{"compound": "AgCrMn3O8", "space_group": "C2/m", "method": "PBE+U", "largest spin moment on one atom [μB]": 2.774}
{"compound": "CoCl2", "system": "two-dimensional structure, +3.6% biaxial strain in its plane", "method": "DFT (PBE)", "largest spin moment on one atom [μB]": 2.528, "energy relative to the unstrained cell [meV/atom]": 13.96, "mean in-plane stress, positive in tension [N/m]": 1.607}
{"compound": "cubic Ba6Mg14NiCu8", "space_group": "Fm-3m, cubic", "method": "DFT (PBE)", "largest spin moment on one atom [μB]": 0.000}
{"compound": "orthorhombic CdMn2P2O10", "space_group": "Fddd, orthorhombic", "method": "PBE+U", "largest spin moment on one atom [μB]": 3.620}
{"compound": "orthorhombic CuFeC", "space_group": "Fdd2, orthorhombic", "method": "DFT (PBE)", "largest spin moment on one atom [μB]": 0.000}
{"compound": "CoMnO3", "space_group": "R-3", "method": "SCAN", "largest spin moment on one atom [μB]": 2.560}
{"compound": "monoclinic Na2CoNiO3", "space_group": "C2/c, monoclinic", "method": "PBE+U", "largest spin moment on one atom [μB]": 2.610}
{"compound": "CsAgMnO3", "space_group": "Cmcm", "method": "PBE+U", "largest spin moment on one atom [μB]": 3.150}
{"compound": "orthorhombic GdPtGe3", "space_group": "Cmmm, orthorhombic", "method": "PBE+U", "largest spin moment on one atom [μB]": 6.920}
{"compound": "PtMn3O7", "space_group": "P21/m", "method": "r2SCAN meta-GGA", "largest spin moment on one atom [μB]": 3.520}
{"compound": "orthorhombic EuMoC4", "space_group": "Pbam, orthorhombic", "method": "PBE+U", "largest spin moment on one atom [μB]": 6.740}
{"compound": "tetragonal VNbO4", "space_group": "P-421m, tetragonal", "system": "spins alternating (100) planes", "method": "DFT (PBEsol)", "largest spin moment on one atom [μB]": 1.344, "energy relative to the ferromagnetic start [meV per V atom]": 151.5}